Simulation summary

* CsCl-type TiRu, uniaxial strain ε = -1.5% along [111]: SevenNet-l3i5 (machine-learned potential) strain energy E_s 1.703 meV atom⁻¹, tension-positive uniaxial stress -2.488 GPa
* Ruddlesden-Popper barium orthostannate, shear strain of +1.5% between the [001] and [100] directions: rigid-ion Morse (force field) strain energy E_s 0.351 meV atom⁻¹, τ_shear 0.458 GPa
* zinc-blende BP (space group F-43m), -2.4% biaxial strain in the (111) plane: r²SCAN strain energy E_s 20.96 meV atom⁻¹, average of the two in-plane principal stresses (tension taken as positive) -12.40 GPa
* ordered Mg0.5Cd0.5Se (space group P-4m2), -3.6% (001) biaxial strain, out-of-plane dimension fixed: MACE-MPA-0 (machine-learned potential) strain energy E_s 22.99 meV atom⁻¹, average of the two in-plane principal stresses (tension taken as positive) -3.845 GPa
* AgCuAl2O4 (space group P-6m2), biaxial ε_∥ = -2.4%, (0001) plane: r2SCAN+rVV10 strain energy E_s 15.54 meV atom⁻¹, average of the two in-plane principal stresses (tension taken as positive) -10.53 GPa
* alpha-platinum dioxide (space group P6_3mc), biaxial ε_∥ = +2%, (0001) plane: PET-OMat-S+D3(BJ) (machine-learned potential) strain energy E_s 12.24 meV atom⁻¹, average of the two in-plane principal stresses (tension taken as positive) 8.109 GPa
* LaH2I (space group R-3m), shear strain of +4.5% between the [11-20] and [1-100] directions: vdW-DF-C09 strain energy E_s 4.847 meV atom⁻¹, τ_shear 1.711 GPa
* In2GaN3 (space group P-3m1), uniaxial strain ε = -0.75% along [0001]: GFN1-xTB (tight binding) strain energy E_s 0.293 meV atom⁻¹, tension-positive uniaxial stress -1.013 GPa
* MgZnSi2Sb3P (space group P1), +1.6% uniaxial strain along [001]: PBEsol strain energy E_s 1.584 meV atom⁻¹, tension-positive uniaxial stress 1.229 GPa
* ordered TiRh2Si0.5Ge0.5 (space group Cmmm), biaxial ε_∥ = -0.75%, (001) plane: PET-OMat-S (machine-learned potential) strain energy E_s 2.097 meV atom⁻¹, average of the two in-plane principal stresses (tension taken as positive) -3.200 GPa
* chalcopyrite cadmium silicon phosphide, uniaxial strain ε = +1.5% along [100]: PBEsol strain energy E_s 1.151 meV atom⁻¹, tension-positive uniaxial stress 1.192 GPa
* Na2YBiTe4 (space group P2/m), biaxial ε_∥ = -2%, (100) plane: WC strain energy E_s 4.097 meV atom⁻¹, average of the two in-plane principal stresses (tension taken as positive) -1.061 GPa
* Sb3AlNAs3 (space group Cm), +3% biaxial strain in the (001) plane: SOGGA strain energy E_s 8.863 meV atom⁻¹, average of the two in-plane principal stresses (tension taken as positive) 1.994 GPa
* cubic CsCdCl3 (space group Pm-3m), +4.5% biaxial strain in the (001) plane, other dimensions held: BLYP strain energy E_s 22.28 meV atom⁻¹, average of the two in-plane principal stresses (tension taken as positive) 2.196 GPa
* ordered Mg0.4Hg0.6Se0.6Te0.4 (space group R3m), biaxial ε_∥ = -1.5%, (0001) plane: HSE06 strain energy E_s 3.541 meV atom⁻¹, average of the two in-plane principal stresses (tension taken as positive) -1.248 GPa
* TiGeSi2O8 (space group Immm), biaxial ε_∥ = -0.8%, (001) plane: r²SCAN strain energy E_s 2.945 meV atom⁻¹, average of the two in-plane principal stresses (tension taken as positive) -6.804 GPa